DFT results

We ran GGA-PBEsol on H diffusion along the symmetrical [1-10] tilt boundary (Σ = 3, (111) boundary plane) in face-centred cubic Cu (remark: the same calculation in r2SCAN missed its lab check) and found that its E_seg relative to the most stable bulk Cu site (negative = bound) is -0.01 eV.